| Formula | Space group | Theory | Result |
|---|---|---|---|
| MgMnNiRh | #216 | r²SCAN | interband contribution to ε2 at 3 eV 11; interband contribution to ε2 at 5 eV 7.4 |
| Hf2Pd3Zn2 | #12 | r²SCAN | interband contribution to ε2 at 3 eV 8.2; interband contribution to ε2 at 5 eV 14 |
| Y3Ni4Ge4 | #71 | r²SCAN | interband contribution to ε2 at 0.5 eV 29; interband contribution to ε2 at 0.75 eV 23; interband contribution to ε2 at 1 eV 25; interband contribution to ε2 at 1.25 eV 21; interband contribution to ε2 at 1.5 eV 17; interband contribution to ε2 at 2 eV 16 |
| Ca3AgIn | Cmcm | r²SCAN | interband contribution to ε2 at 3 eV 5.5; interband contribution to ε2 at 5 eV 3.7 |
| Au5Ge | #5 | r²SCAN | interband contribution to ε2 at 0.5 eV 84; interband contribution to ε2 at 0.75 eV 89; interband contribution to ε2 at 1 eV 54; interband contribution to ε2 at 1.25 eV 34; interband contribution to ε2 at 1.5 eV 26; interband contribution to ε2 at 2 eV 18 |
| TiTaCo | #69 | r²SCAN | interband contribution to ε2 at 0.5 eV 121; interband contribution to ε2 at 0.75 eV 71; interband contribution to ε2 at 1 eV 46; interband contribution to ε2 at 1.25 eV 39; interband contribution to ε2 at 1.5 eV 36; interband contribution to ε2 at 2 eV 28 |
| Ta2Nb3W2 | #12 | r²SCAN | interband contribution to ε2 at 3 eV 20; interband contribution to ε2 at 5 eV 22 |
| NiCu6 | #166 | r²SCAN | interband contribution to ε2 at 3 eV 7.2; interband contribution to ε2 at 5 eV 5.3 |